tetragonal Ti₅InGa₂ (space group I4/mcm, #140); DFT-r2SCAN; EFG V_zz (In): 0.51 ×10²¹ V/m²; electric field gradient asymmetry η at the indium nucleus: 0.00; magnitude of the In quadrupole coupling constant: 9.61 MHz; highest-frequency In NQR line: 1.60 MHz; EFG V_zz (Ga): -4.17 ×10²¹ V/m²; electric field gradient asymmetry η at the gallium nucleus: 0.06
BaNiRhGe2 (space group I-4m2); DFT-r2SCAN; EFG V_zz (Ba): -10.3 ×10²¹ V/m²; electric field gradient asymmetry η at the barium nucleus: 0.00; magnitude of the Ba quadrupole coupling constant: 58.6 MHz; highest-frequency Ba NQR line: 29.3 MHz; EFG V_zz (Ni): -0.13 ×10²¹ V/m²; electric field gradient asymmetry η at the nickel nucleus: 0.00
tetragonal Ca₂Rh₃IrGe₄ (space group P4̄m2, #115); DFT-r2SCAN; EFG V_zz (Ca): -2.11 ×10²¹ V/m²; electric field gradient asymmetry η at the calcium nucleus: 0.11; magnitude of the Ca quadrupole coupling constant: 2.08 MHz; highest-frequency Ca NQR line: 0.445 MHz
MnC6H2O4N2·2H2O (space group P-1); r²SCAN+rVV10; EFG V_zz (Mn): 4.48 ×10²¹ V/m²; electric field gradient asymmetry η at the manganese nucleus: 0.60; magnitude of the Mn quadrupole coupling constant: 35.7 MHz; highest-frequency Mn NQR line: 10.1 MHz; EFG V_zz (N): -8.60 ×10²¹ V/m²; electric field gradient asymmetry η at the nitrogen nucleus: 0.43
tetragonal ZrFe₂B₂ (space group I4/mmm, #139); DFT-r2SCAN; EFG V_zz (B): -0.23 ×10²¹ V/m²; electric field gradient asymmetry η at the boron nucleus: 0.00; magnitude of the B quadrupole coupling constant: 0.225 MHz; highest-frequency B NQR line: 0.112 MHz
W₂Ni₃Si Laves phase; DFT-r2SCAN; EFG V_zz (W): -17.6 ×10²¹ V/m²; electric field gradient asymmetry η at the tungsten nucleus: 0.00; EFG V_zz (Ni): 1.54 ×10²¹ V/m²; electric field gradient asymmetry η at the nickel nucleus: 0.84; magnitude of the Ni quadrupole coupling constant: 6.02 MHz; highest-frequency Ni NQR line: 3.34 MHz
NaLaTiO4 (space group P4/nmm); DFT-r2SCAN; EFG V_zz (Na): -0.54 ×10²¹ V/m²; electric field gradient asymmetry η at the sodium nucleus: 0.00; magnitude of the Na quadrupole coupling constant: 1.37 MHz; highest-frequency Na NQR line: 0.683 MHz; EFG V_zz (La): -14.2 ×10²¹ V/m²; electric field gradient asymmetry η at the lanthanum nucleus: 0.00
Y3Al2Ge2 (space group Immm); DFT-r2SCAN; EFG V_zz (Al): 1.17 ×10²¹ V/m²; electric field gradient asymmetry η at the aluminum nucleus: 0.01; magnitude of the Al quadrupole coupling constant: 4.16 MHz; highest-frequency Al NQR line: 1.25 MHz; EFG V_zz (Ge): 4.65 ×10²¹ V/m²; electric field gradient asymmetry η at the germanium nucleus: 0.51